DFT results

[LAK on r²SCAN geometries] a-InGaZnO4 obtained at a quenching rate of 3 K ps⁻¹, O atom (bonded to 3 In and 1 Ga; 2.95 Å from the defect) at an O vacancy (charge 0; the missing O was bonded to 3 Ga; nearest metals Ga at 1.7 Å, Ga at 1.9 Å, Ga at 2.4 Å, Ga at 2.8 Å and Zn at 3.3 Å) (remark: such values missed their lab check; a learned potential made the glass): quadrupole coupling C_Q of ¹⁷O = -1.99 MHz